DFT results

Formula	Space group	Method	Formation enthalpy [eV per atom]
Tl4Sn3O8	No. 164	r2SCAN meta-GGA	-1.4